r2SCAN + a Boltzmann size-effect model predicts that PdY in Cmcm, No. 63 ((010) top surface, current in that plane and perpendicular to [100], single crystal with fully diffuse surfaces) (remark: not checked against measurements; its bulk resistivity comes from a calculation that missed its lab check) has a line resistivity at 295 K (5 nm CD, aspect ratio 1) of 23.7 μΩ·cm, a line resistivity at 295 K (10 nm CD, aspect ratio 1) of 17.1 μΩ·cm and a line resistivity at 295 K (20 nm CD, aspect ratio 1) of 13.8 μΩ·cm.
ωB97M-V/SMD//B3LYP-D4 predicts that the third transition state in the aqueous cleavage of the Si-N bond of Si(OSiH3)3-NHSiH3 (a cluster model of silicon oxynitride) by HF2⁻ (3 further explicit waters, etchant at 1 mol/L, associative path; at this point: Si-N breaks) has a Si(central)–N(leaving) Wiberg index of 0.20, an intrinsic atomic orbital (IAO) charge on the Si center of 1.95 e and an IAO-derived partial atomic charge on the N being displaced of -0.98 e.
r2SCAN+rVV10 predicts that the band of the torsion of CH3 bonded to N (one mode per cell) at the reacting site after the step Hf(NEtMe)4 → Hf(NEtMe)3* + NEtMe* on bare α-quartz SiO2(0001), closed by siloxane bridges (1.4 nm² cell) (remark: not checked against measurements; the product may have lower forms; less sure, as it couples to atoms that were held) has an infrared intensity per cell for polarization perpendicular to the surface of 1.3 km/mol.
r²SCAN gives a Ga atom (with a share of the trapped electrons; neighbours O at 1.85, 2.04 and 2.09 Å; nearest metal Zn at 2.61 Å; 1.56 Å from the defect) at an O vacancy holding one H (charge -1; as H on metal; the missing O was bonded to 2 Ga and 1 Zn; nearest metals Ga at 1.6 Å, Zn at 1.7 Å, Ga at 2.1 Å, Ga at 3.1 Å and Zn at 3.5 Å) in amorphous InGaZnO4 generated with a cooling rate of 3 K/ps (remark: such values missed their lab check; a learned potential made the glass; it may ionize in a larger cell; metals trap two of the electrons, and in HSE06 such forms are almost never as stable as charge +1) a NQCC C_Q for Ga-71 of -29.5 MHz and an electric field gradient asymmetry parameter of 0.81.
HSE06 ΔSCF on r2SCAN+rVV10 geometries predicts that a surface Hf atom (bonded to 6 O, and to N of the adsorbate; 1.5 Å below the adsorbate-free surface's top heavy atom) beside the adsorbed product of the step O-Hf(NEt2)3* + H2O → O-Hf(NEt2)2(OH)* + HNEt2 (earlier: Hf(NEt2)4 binds at O-H and loses NEt2 as HNEt2) on OH-terminated m-HfO2(-111) (terminal OH: 2.3 nm⁻², bridging OH: 2.3 nm⁻²) (coverage 0.76 per nm²) (remark: its lab check passed, but had no case like this; its calibration, in a metal, may not carry over; the product may have lower forms; less sure for a transition metal in a compound) has a BE(Hf 4f7/2) relative to E_vac of the surface prior to adsorption (single-line experimental calibration) of 21.44 eV.
transition-state theory on rev-vdW-DF2//r2SCAN+rVV10 (no better than guessing on published processes) gives the initial uptake of HfCl4 after the inhibitor 3-hexyne (100 Pa; a layer with a one-molecule gap in each cell wherever it stays) on bare platinum(111) versus amorphous SiO2, OH coverage 4.1 nm⁻² (precursor at 10 Pa) (remark: this method missed its lab check on sticking probabilities; first steps on ideal surfaces, not a film's selectivity; one patch of a glass that a learned potential made; the limits are for a further step that takes 1 s or no time; the slab has a lower form; this approach missed its lab check on selectivity; uptake on Pt(111) may be too low) a lower bound on the uptake rate on Pt(111) relative to that on SiO2 at 150 °C, as log10 of -8.7, a lower bound on the uptake rate on Pt(111) relative to that on SiO2 at 250 °C, as log10 of -9.8, a lower bound on the uptake rate on Pt(111) relative to that on SiO2 at 350 °C, as log10 of -10.2, an upper bound for the uptake rate on Pt(111) relative to that on SiO2, as log10, at 150 °C of 0.1, an upper bound for the uptake rate on Pt(111) relative to that on SiO2, as log10, at 250 °C of 0.4 and an upper bound for the uptake rate on Pt(111) relative to that on SiO2, as log10, at 350 °C of 0.8.
r2SCAN+rVV10 gives Al,Si-codoped polar orthorhombic (Pca2_1) Hf0.5Zr0.5O2 with Al on 6.25% and Si on 3.12% of the cation sites and compensating vacancies on 1.56% of the O sites (stress-free, one quasi-random Zr15Hf14Al2SiO63 cell) (remark: the polar phase is strongly distorted) a volume per cation site of 33.02 Å³ and an avg. polar displacement of anions vs. ideal fluorite lattice sites of 0.194 Å.
PBE0-D3(BJ)//ωB97X-D3(BJ) predicts that the InCl2⁻ + NiPr2 channel of dissociative attachment to InCl2(NiPr2) in the gas phase (remark: not checked against measurements) has a thermochemical threshold at 0 K of -0.94 eV.
r2SCAN molecular dynamics predicts that one impact of a neutral 5 eV H atom on Si(100)-(2×1) with Cl-saturated dimers (1 Cl on each dimer Si) (incident along the normal, on a line that passes 1.91 Å from Si 1.2 Å below the top and 0.14 Å from Si 2.5 Å below the top, slab at 0 K, depths below the host's highest atom, negative above it) (remark: one trajectory, not a mean) has a projectile depth at 0.3 fs of -3.45 Å, a projectile depth at 2.3 fs of -2.82 Å, a projectile depth at 4.4 fs of -2.19 Å, a projectile depth at 6.4 fs of -1.56 Å, a projectile depth at 8.4 fs of -0.93 Å and a projectile depth at 10.4 fs of -0.30 Å.
r2SCAN+rVV10 predicts that BF3 adsorbed on AlN(0001), with NH2 on three in four of the top Al atoms and NH3 on the rest (coverage 1.00 per nm², intact) (remark: not checked against measurements; the slab has an unscreened polarization field) has an adsorbate binding energy Eb (more negative = stronger binding) of -1.20 eV.
transition-state theory on RPBE with r2SCAN+rVV10's prefactor predicts that an Al adatom on Ag(111) (remark: the same calculation in r2SCAN+rVV10 missed its lab check on barriers; only a scale, as the barrier is under 3 kT) has a jump rate per path along the easiest diffusion direction at 25 °C of 3.8e+11 s⁻¹, a jump rate per path along the easiest diffusion direction at 100 °C of 5.5e+11 s⁻¹, a jump rate per path along the easiest diffusion direction at 250 °C of 8.5e+11 s⁻¹ and a jump rate per path along the easiest diffusion direction at 400 °C of 1.1e+12 s⁻¹.
RPBE ΔSCF on r2SCAN+rVV10 geometries predicts that a C atom (in C6H20N3Sn, which has no bond to the surface; bonded to 3 H and N; one of 6 alike) of reacted Sn(NMe2)4 (split into C6H20N3Sn (with H2 from the slab, with no bond to the surface) and C2H7N (with H from the slab, with no bond to the surface)) on TiN(111) with a complete O monolayer at the would-be N positions and 1/3 ML of H bound to O (coverage 1.08 per nm²) (remark: not checked against measurements; an idealized termination; other products may be lower; the hole is probably overscreened in this small cell) has a work-function-corrected C 1s binding energy shift (adsorbate-free surface Φ added) from C bonded to 3 H and N in tetrakis(dimethylamido)tin(IV) vapour of -0.99 eV.
PBEsol (partly with r2SCAN force constants) + T-matrix predicts that Co on B's site in BN in F-43m (charge -1, 3 unpaired electrons) (remark: not checked against measurements; the defect's scattering is probably a little low; a weak resonance can come from the cell's size; leaves out scattering by the defect's spin or reorientation) has a resonant frequency of phonon–defect scattering of 6.9 THz.
ωB97M-V//ωB97X-D3(BJ) predicts that gaseous Mo(CO)4(CNMe)⁻ (anion of: tetracarbonyl(methyl isocyanide)molybdenum) has a spin multiplicity of the ground state of 2.
rev-vdW-DF2//r2SCAN+rVV10 predicts that RuCp2 adsorbed on bare bixbyite In2O3(111) (coverage 0.56 per nm², intact) (remark: not checked against measurements) has an adsorbate binding energy Eb (more negative = stronger binding) of -0.90 eV.
transition-state theory on ωB97M(2)//PBE0-D3(BJ) with Lindemann falloff gives the gas-phase reaction SiH3CH3 → SiHCH3 + H2 (remark: the same calculation in ωB97M-V missed its lab check on main-group rates) a lg(k/s⁻¹) at 300 °C in 100 Pa of N2 of -10.0.
LC-ωPBE-D3(BJ)/SMD//B3LYP-D4 predicts that the aqueous reaction Si(NH2)F2-NHSiH3 + HF2⁻ (Si–N scission, SiN_x cluster model) (3 further explicit waters, etchant at 1 mol/L, associative path) (remark: this method missed its lab check) has a G(reactant complex) − G(separated reactants) at 25 °C of 29.9 kJ mol⁻¹, a G_rel of the Si–F bond-forming, H-transfer transition state TS1 (25 °C, zero at separated reactants) of 38.5 kJ mol⁻¹, a ΔG(INT1, adduct) at 25 °C relative to separated reactants of -3.0 kJ mol⁻¹, a G_rel of the 2nd TS (2 H transfers, T = 25 °C, zero at isolated reactants) of 26.3 kJ mol⁻¹, a free energy of intermediate 2 (an adduct) with respect to the isolated reactants at 25 °C of -4.1 kJ mol⁻¹ and a Gibbs energy ΔG of the post-reactive complex relative to the reactants at infinite separation (25 °C) of -84.5 kJ mol⁻¹.
one-shot HSE06 on r2SCAN+rVV10 orbitals and geometries gives an unsupported (001) nanosheet comprising 6 cationic layers of orthorhombic Pca21-ZrO2 (polar axis c, at -1.5% biaxial strain, bare, faces named by its polarization as cut) (remark: not checked against measurements; the film left that phase as it relaxed, and what it became depends on the search; the k-mesh can miss a band edge) an ionisation energy of the positively polarised face of 8.36 eV, an IE of the P⁻ face of 8.36 eV, an EA of the positively polarized surface of 3.23 eV, an EA (negative polar face) of 3.23 eV and a calculated electronic band gap (counting any surface states) of 5.13 eV.
TASK predicts that an O vacancy defect near the interface of an amorphous Al2O3 film with a β-Ga2O3(-201) substrate (6.0 Å into the β-Ga2O3 from interface 2, at a site bonded to 4 Ga) (remark: one site in one model; a metastable level in HSE06; the same calculation in HSE06 missed its lab check) has a thermodynamic transition level ε(+2/+1) relative to the β-Ga2O3 VBM of 3.61 eV and a thermodynamic transition level ε(+1/0) relative to the β-Ga2O3 VBM of 1.84 eV.
LAK on r2SCAN geometries gives an In atom (bonded to 5 O; 2.70 Å from the defect) at interstitial H (charge +1; as a hydroxyl; nearest metals Zn at 2.5 Å, In at 2.6 Å, In at 2.7 Å, In at 2.9 Å and In at 3.2 Å) in amorphous In-Ga-Zn oxide (In:Ga:Zn = 2:1:1) (remark: such values missed their lab check, which had only other elements; a learned potential made the glass) a ¹¹⁵In quadrupolar coupling constant C_Q of 239 MHz.
r2SCAN + spin-orbit coupling + Boltzmann transport with a constant relaxation time predicts that Ta2PdSe6 in C2/m (r2SCAN structure, axes b < c < a) (remark: the same calculation in r2SCAN missed its lab check on Hall coefficients for a constant mean free path; without dispersion, so weakly bound layers or chains may lie too far apart; the mean Hall coefficient's sign depends on the scattering that is assumed; so anisotropic that a polycrystal's value can lie far from the mean; numerically unsure, as it hardly conducts in one direction) has a direction-averaged ordinary low-field Hall coefficient RH at 295 K (negative for electrons) of 29.3 ×10⁻¹⁰ m³/C.
optB88-vdW//rev-vdW-DF2 predicts that the surface reaction cyclo[C(CH2CH3)(SiCl3)CHCHCHCH]* → cyclo[C(CH2CH3)(SiCl2)CHCHCHCH]* + Cl* on a CsCl-type RuSi(110) surface terminated by both Ru and Si (remark: the same calculation in rev-vdW-DF2 missed its lab check) has an Ea from the adsorbed reactant of 0.66 eV and a transition-state energy relative to the gas-phase reactant of -0.26 eV.
r2SCAN + T-matrix and Boltzmann transport gives aluminum at the silicon position (AlSi) in zinc-blende Ge0.5Si0.5 (ordered model, charge -1, no free-carrier scattering) (remark: this method missed its lab check on dopants that give free carriers; the change in the bonds probably reaches beyond the atoms calculated; the real, disordered material conducts heat much less well) a defect concentration giving ΔκL/κL,0 = −10% at 300 K of 3.1e+19 cm⁻³ and a defect concentration giving ΔκL/κL,0 = −50% at 300 K of 4.8e+20 cm⁻³.
r²SCAN predicts that an O atom (bonded to 2 Ga and 1 Zn; 3.05 Å from the defect) at an O vacancy (charge 0; the missing O was bonded to 1 Ga and 3 Zn; nearest metals Zn at 1.5 Å, Ga at 1.7 Å, Zn at 2.0 Å, Zn at 3.1 Å and Zn at 3.2 Å) in amorphous Ga-Zn oxide (Ga:Zn = 1:2) (remark: such values missed their lab check; a learned potential made the glass) has a NQCC C_Q for ¹⁷O of 3.95 MHz and an electric field gradient asymmetry parameter of 0.76.